Task: estimate the r²SCAN+rVV10 result for a 2-atom Mn cluster on the bare, p(2×2)-reconstructed Si(100) surface with buckled dimers (most stable 3D or vertical isomer) (remark: may include a change of the surface itself; an atom lies within the surface).
Answer: shortest Mn-Mn distance within the cluster 2.58 Å, shortest distance to a surface Si atom 2.46 Å, net Bader charge on the cluster 1.22 e, net Hirshfeld spin moment on the cluster 8.3 μB and adhesion energy against the free cluster frozen in this shape (positive if bound) 4.81 eV

Task: estimate the ωB97M-V//ωB97X-D3(BJ) result for gaseous TaCl4(Me-amd) (name: tetrachloro(N,N'-dimethylacetamidinato)tantalum) (remark: not checked against measurements).
Answer: vertical ionization energy 8.82 eV, adiabatic ionization energy 8.28 eV, vertical electron affinity 1.76 eV, adiabatic electron affinity 2.03 eV and anion vertical detachment energy 2.26 eV

Task: estimate the r²SCAN+rVV10 result for a single In adatom on β-Si3N4(10-10) with 4.5 NH2 and 4.5 NH per nm² (unreacted adsorbed state) (remark: this method missed its lab check).
Answer: binding energy against the free atom (positive if bound) 0.88 eV

Q: What does PBE0-D3(BJ) on r²SCAN+rVV10 geometries give for the reaction La-O + H2 → La-H + H-O of one molecule with one La-O bond in glassy La2Si2O7 (3 typical bonds, averaged) (remark: barely checked against measurements; a learned potential made the glass; probably about 0.2 eV too low, to judge by coupled cluster on molecules; the search is unsure in glasses with a metal; many such bonds gave no path; at some sites the attacked bond doesn't fully break)?
A: The transition-state energy (relative to the free gas and the empty glass) is 1.83 eV.

Task: estimate the PBE0-D3(BJ) on r²SCAN+rVV10 geometries result for the reaction Si-Si + NH3 → Si-NH2 + H-Si of one molecule with one Si-Si bond in silicon-rich hydrogenated amorphous silicon nitride (SiN:H) with 13% H (modelled as Si52N56H16) (at one 2.36 Å bond picked as typical, with the attacked Si bonded to 1 H, 2 N and 1 Si, and the leaving Si to 3 N and 1 Si at angles of 104°, 107° and 116° to the bond) (remark: not checked against measurements; the glass is a bond-switching model).
Answer: energy of the molecule beside the bond before it reacts (relative to the free gas and the empty glass) 0.81 eV

Q: What does HSE06 on r²SCAN geometries give for a metal with a share of the trapped electrons at an O vacancy holding one H (charge -1; with two electrons trapped on metals) in amorphous In-Ga mixed oxide with a molar In-to-Ga ratio of 1:1 (remark: such values missed their lab check, which had only other elements; a learned potential made the glass; some sites may ionize in a larger cell; some sites aren't minima in HSE06; some sites include a lasting rearrangement of the glass; most sites are probably less stable than at charge +1)?
A: The size of the quadrupole coupling C_Q of ¹¹⁵In (mean over 36 sites where that is In) is 305 MHz, the size of the quadrupole coupling C_Q of ¹¹⁵In (lowest of 36 sites where that is In) is 135 MHz, the size of the quadrupole coupling C_Q of ¹¹⁵In (highest of 36 sites where that is In) is 532 MHz, the scatter (1σ) of the size of the quadrupole coupling C_Q of ¹¹⁵In (over 36 sites where that is In) is 92 MHz, the size of the quadrupole coupling C_Q of ¹¹⁵In (mean over the 3 sites where it's bonded to 2 O) is 439 MHz and the size of the quadrupole coupling C_Q of ¹¹⁵In (mean over the 9 sites where it's bonded to 3 O) is 300 MHz.

Q: What does PBEsol on HSE06 geometries give for technetium replacing gallium in wurtzite gallium nitride (charge +2, spin 1, about C3v symmetry, nucleus: N with 1 Tc at 1.90 Å and 3 Ga at 2.02 to 2.04 Å, 1.9 Å from the atom with the most spin, mean of 3 alike)?
A: The isotropic ¹⁴N hyperfine coupling a is -1.00 MHz, the axial ¹⁴N hyperfine coupling b (A∥ = a + 2b) is -1.21 MHz, the quadrupole coupling eQVzz/h of ¹⁴N is 0.31 MHz and the net spin on the atom (in its Voronoi cell) is 0.089 electrons.

Task: estimate the HSE06 on r²SCAN geometries result for an O atom (bonded to 4 In at 2.10 to 2.22 Å) in amorphous mixed oxide of indium, gallium and zinc in the atomic proportions 4:1:1 (pristine structure from quench run 7) (remark: such values missed their lab check; a learned potential made the glass; the sign means little, as η is near 1).
Answer: quadrupole coupling C_Q of ¹⁷O -2.24 MHz

Q: What does LAK on r²SCAN geometries give for a Ga atom (with a share of the trapped electrons; neighbours O at 1.87, 1.89, 1.96 and 1.98 Å; nearest metal In at 2.71 Å; 1.7 Å from the defect) at an O vacancy (charge 0; the missing O was bonded to 1 In and 2 Ga; nearest metals Ga at 1.7 Å, In at 1.8 Å, Ga at 2.4 Å, Ga at 3.4 Å and Ga at 3.4 Å) in amorphous In-Ga oxide (In:Ga = 1:2) (remark: such values missed their lab check; a learned potential made the glass; it may ionize in a larger cell; the sign means little, as η is near 1)?
A: The quadrupole coupling C_Q of ⁷¹Ga is -6.6 MHz and the field-gradient asymmetry η is 0.89.

Q: What does DFT-HSE06 give for Be on B's site next to Be on B's site in h-BN (P63/mmc) (at the measured lattice, charge -1, spin 1/2, about C2 symmetry, nucleus: B with 3 N at 1.41 to 1.44 Å, 1.41 Å from the atom with the most spin) (remark: in a test radical the isotropic part was over 25% off the all-electron value)?
A: The isotropic ¹¹B hyperfine coupling a is -23.9 MHz and the axial ¹¹B hyperfine coupling b (A∥ = a + 2b) is 3.37 MHz.

Q: What does r²SCAN on HSE06 geometries give for a defect pair of F at the O position and Ti at the Ga position (FO–TiGa) in monoclinic Ga2O3 (charge +1, spin 1/2, on the O site with 3 Ga at a mean 1.91 Å and the Ga site with 6 O at a mean 2.00 Å, about C1 symmetry, nucleus: Ga with 6 O at 1.93 to 2.09 Å, 3.03 Å from the atom with the most spin)?
A: The quadrupole coupling eQVzz/h of ⁶⁹Ga is 7.94 MHz and the net spin on the atom (in its Voronoi cell) is 0.011 electrons.

Task: estimate the DFT-r2SCAN result for an O atom (bonded to 2 Ga and 1 Zn; 2.75 Å from the defect) (the higher in shift of 2 such) at an O vacancy (charge 0; the missing O was bonded to 3 Ga; nearest metals Ga at 1.4 Å, Ga at 1.6 Å, Ga at 2.0 Å, Zn at 3.4 Å and Ga at 3.5 Å) in amorphous Ga-Zn mixed oxide with a molar Ga-to-Zn ratio of 2:1 (remark: not checked against measurements; a learned potential made the glass; with the core hole its sign may differ).
Answer: initial-state O 1s binding-energy shift (relative to its element's mean in the defect-free film) -0.33 eV and initial-state O 1s binding-energy shift (relative to the same atom without the defect) -0.06 eV

Task: estimate the ωB97M-V/SMD//B3LYP-D4 with no outer waters result for the aqueous conversion of [Co(C5H7NO4)(H2O)3] (octahedral, quartet, ligand bound by 1 amine N and 2 carboxyl O) to [Co(C5H7NO4)(H2O)4] (octahedral, quartet, ligand bound by 1 amine N and 1 carboxyl O) (balanced by liquid water; ligand, in any protonation state: L-glutamate) (remark: not checked against measurements).
Answer: standard Gibbs energy change at 25 °C 29.4 kJ/mol

Q: What does DFT-r2SCAN give for Mn interstitial migration in Ni3Si (Pm-3m, No. 221)?
A: The Bader charge of Mn (in the lowest state) is 0.76 e, the magnetic moment of Mn (in the lowest state) is 3.40 μB, the relaxation volume (in the lowest state) is 22.3 Å³, the shortest Mn-Ni distance (in the lowest state) is 2.49 Å and the shortest Mn-Si distance (in the lowest state) is 2.60 Å.

Task: estimate the HSE06 on r²SCAN geometries result for a Zn atom (bonded to 5 O at 1.97 to 2.14 Å) in amorphous In-Zn mixed oxide with a molar In-to-Zn ratio of 2:1 (pristine structure from quench run 3) (remark: such values missed their lab check; a learned potential made the glass).
Answer: quadrupole coupling C_Q of ⁶⁷Zn 10.2 MHz

Q: What does TASK give for V_O near the SiO2/4H-SiC interface, polar (0001) and (000-1) faces (3.1 Å into the amorphous SiO2 from interface 1, the Si face (0001) of 4H-SiC against SiO2) (remark: one site in one model; a metastable level in HSE06; the same calculation in HSE06 missed its lab check)?
A: The transition level above valence band of 4H-SiC (+2/+1) is 0.73 eV.

Q: What does harmonic transition-state theory on optB88-vdW//rev-vdW-DF2 give for the reaction Mo(NH3)(PF3)3* → Mo(NH3)(PF3)2* + PF3* on Mo/N-terminated β-Mo2N(001) (remark: the same calculation in rev-vdW-DF2 missed its lab check on barriers; a lower path, on which other bonds change too, may exist; only an estimate, as no saddle converged)?
A: The log10 of the forward rate constant in s⁻¹ (200 °C) is 7.3, the log10 of the forward rate constant in s⁻¹ (300 °C) is 8.2, the log10 of the forward rate constant in s⁻¹ (400 °C) is 8.9 and the log10 of the backward rate constant in s⁻¹ (300 °C, per site at unit coverages) is 5.3.

Task: estimate the r²SCAN+rVV10 result for a bilayer of α-In2Se3-type Ga2Te3 (fourfold side up) on α-In2Se3-type Ga2Te3 (fourfold side down) sliding from AbBcA BcAaB to AbBcA CaBbC stacking (stacking written from the bottom layer up, anion sites capitalized) (remark: not checked against measurements).
Answer: magnitude of the electrostatic potential step across a lone α-In2Se3-type Ga2Te3 layer on this lattice 0.88 V

Task: estimate the RPBE result for a single Fe adatom at a close-packed step of W(110) (remark: the same calculation in r2SCAN+rVV10 missed its lab check on metal adatoms).
Answer: adsorption energy at the step's foot, from the free atom (negative if bound) -4.415 eV

Task: estimate the DFT-r2SCAN result for Pd diffusing by the vacancy mechanism in AlOs (Pm-3m, No. 221) (replacing osmium, with an osmium-site vacancy as its partner).
Answer: Bader charge of Pd (at the transition state) -1.43 e, magnetic moment of Pd (at the transition state) 0 μB, relaxation volume (at the transition state) 3.0 Å³, shortest Pd-Al distance (at the transition state) 2.61 Å and shortest Pd-Os distance (at the transition state) 2.93 Å

Q: What does DFT-r2SCAN give for K diffusing by the vacancy mechanism in RuSi (Pm-3m, No. 221) (replacing silicon, with a silicon-site vacancy as its partner)?
A: The Bader charge of K (in the lowest state) is 0.47 e, the magnetic moment of K (in the lowest state) is 0 μB, the relaxation volume (in the lowest state) is 4.0 Å³, the shortest K-Ru distance (in the lowest state) is 2.68 Å and the shortest K-Si distance (in the lowest state) is 2.92 Å.

Q: What does BEEF-vdW on rev-vdW-DF2 geometries give for an ordered monolayer of the sulfonic acid C8H18O3S (R-SO3H → RSO3* + H*, R = octyl, H* on a surface anion) on bare rutile SnO2(110) (2.33 molecules per nm², 1 per cell) (remark: not checked against measurements; sensitive to the slab's thickness)?
A: The reaction energy per molecule (from the uncoated surface and the gas, negative if favourable) is -3.08 eV.

Q: What does DFT-r2SCAN give for an O atom (bonded to 4 In; 3.98 Å from the defect) (the higher in shift of 2 such) at interstitial H (charge +1; as a hydroxyl; nearest metals In at 2.6 Å, In at 2.6 Å, In at 2.6 Å, In at 2.8 Å and In at 3.2 Å) in amorphous In-Ga mixed oxide with a molar In-to-Ga ratio of 3:1 (remark: not checked against measurements; a learned potential made the glass; includes a lasting rearrangement of the glass; without the cell's charged background, about 0.2 eV higher per unit of positive charge; with the core hole its sign may differ)?
A: The initial-state O 1s binding-energy shift (relative to its element's mean in the defect-free film) is 0.37 eV and the initial-state O 1s binding-energy shift (relative to the same atom without the defect) is 0.01 eV.

Q: What does DD-PBE0 on HSE06 geometries give for Cu at the Ga position (CuGa) in zinc-blende GaP (F-43m, No. 216) (charge 0, spin 1, about C3v symmetry, nucleus: Cu with 4 P at 2.27 to 2.32 Å, part of the defect and with the most spin) (remark: sensitive to the k-mesh)?
A: The net spin on the atom (in its Voronoi cell) is 0.349 electrons.

Task: estimate the harmonic transition-state theory on RPBE//rev-vdW-DF2 result for the bond-breaking step CH3CH2OH* → CH3CH2O* + hydrogen adatom on molybdenum (110) with a preadsorbed CH2CHCH2 density of 2.7 nm⁻² (simulation cell of 1.12 nm² in the surface plane).
Answer: log10 of the backward rate constant in s⁻¹ (300 °C, per site at unit coverages) -0.3

Q: What does rev-vdW-DF2 give for COOH adsorbed on Si-terminated HfSi(210) (axes b < c < a) (remark: this method missed its lab check)?
A: The formation energy (against H2O(g), CH4(g) and H2(g)) is 1.07 eV.

Task: estimate the DFT-r2SCAN result for an O atom (bonded to 2 Ga and 1 Zn; 3.06 Å from the defect) at an O vacancy holding one H (charge +1; as H on metal; the missing O was bonded to 2 Ga and 1 Zn; nearest metals Ga at 1.8 Å, Zn at 2.1 Å, Ga at 2.8 Å, Zn at 2.9 Å and Ga at 3.2 Å) in amorphous Ga-Zn mixed oxide with a molar Ga-to-Zn ratio of 1:1 (remark: not checked against measurements; a learned potential made the glass; without the cell's charged background, about 0.2 eV higher per unit of positive charge; with the core hole its sign may differ).
Answer: initial-state O 1s binding-energy shift (relative to its element's mean in the defect-free film) 0.18 eV and initial-state O 1s binding-energy shift (relative to the same atom without the defect) 0.17 eV

Q: What does RPBE give for diffusion of the pair of substitutional Nb and a vacancy on Ni sites along the Σ3 (111)[1-10] symmetric tilt grain boundary in CsCl-type NiAl (remark: not checked against measurements; the defect's lowest form includes an antisite, and might come apart)?
A: The segregation energy from the same defect in bulk NiAl (negative if bound) is -1.12 eV.

Q: What does RPBE//rev-vdW-DF2 give for the reaction Si2H6* → 2 SiH3* on Si-terminated tetragonal WSi2(112) precovered with 14.5 Si per nm² (1.24 nm² cell) (remark: not checked against measurements; the surface itself rearranges; the layer rearranges into a lower form than its reference; an adsorbed state may be short-lived; the search may have missed a lower arrangement of the layer)?
A: The reaction energy (each species adsorbed separately) is -1.52 eV.

Task: estimate the r²SCAN+rVV10 result for a 6-atom Sb cluster on TiN(111), with a full layer of NH in the places of the next N (lowest form found, unreacted with the surface) (remark: this method missed its lab check; the intact adatom is only metastable; an idealized termination).
Answer: binding energy per atom against isolated adatoms (positive if bound) 1.85 eV and energy to detach one atom as an isolated adatom 1.95 eV

Task: estimate the DFT-HSE06 result for Mo on Al's site in wurtzite AlN (P63mc) (charge 0, spin 1/2, about Cs symmetry, nucleus: Al with 4 N at 1.87 to 1.89 Å, 3.19 Å from the atom with the most spin, mean of 2 alike) (remark: the ground state is unsure; the isotropic part lacks core polarization).
Answer: isotropic ²⁷Al hyperfine coupling a 3.29 MHz and axial ²⁷Al hyperfine coupling b (A∥ = a + 2b) 0.53 MHz

Task: estimate the DFT-r2SCAN result for an O atom (bonded to 1 In, 2 Ga and 1 Zn at 1.90 to 2.23 Å) in amorphous mixed oxide of indium, gallium and zinc in the atomic proportions 1:2:1 (pristine structure from quench run 5) (remark: such values missed their lab check; a learned potential made the glass).
Answer: quadrupole coupling C_Q of ¹⁷O 2.36 MHz and field-gradient asymmetry η 0.84